Computed values

## wurtzite ZnO with Mg on 33.3% of the cation sites, (0001) film at +2% biaxial strain, one quasi-random Zn32Mg16O48 cell
DFT (r2SCAN) results
remark: not checked against measurements
clamped static relative permittivity perpendicular to the c axis: 7.65
static dielectric constant parallel to c at constant strain, ε∥^S: 9.01

## wz-Zn0.67Mg0.33O alloyed with Se at an anion fraction of 8.33%, σ = 0, single SQS configuration, Zn32Mg16O44Se4
r2SCAN+rVV10 results
remark: not checked against measurements
clamped static relative permittivity perpendicular to the c axis: 7.91
static dielectric constant parallel to c at constant strain, ε∥^S: 9.15